First-principles data

With r2SCAN with HSE06 band edges, we obtain for a Pb substitutional on Bi in rhombohedral double perovskite Ba₂BiSbO₆ (in the growth that favours it most) a formation energy in the +1 charge state with the Fermi level at the valence band maximum of -0.96 eV, a formation energy in the 0 charge state with the Fermi level at the valence band maximum of 0.13 eV and a formation energy in the -1 charge state with the Fermi level at the valence band maximum of 1.00 eV.
Calculations on V₃Ir₂Ga₃ (P6̄2m) with DFT-r2SCAN yield a Vzz(Ir) of -11.3 ×10²¹ V/m² and an asymmetry parameter of the electric field gradient at Ir of 0.00.